Simulation summary

## HgZn6O7 (space group R3, #146)
r2SCAN meta-GGA results
electronic part of the relative permittivity at the r²SCAN level: 6.21

## Hg5Cd11P32 (space group P1)
r2SCAN+rVV10 results
enthalpy of formation: -0.12 eV per atom

## (100) Y6Ti21C26 surface (space group Fm-3m, #225)
r2SCAN meta-GGA results
γ_surf: 1.26 J/m²

## (103) CuAlSi2N4 surface (space group I-4, #82)
r2SCAN+rVV10 results
remark: may be polar
γ_surf: 3.00 J/m²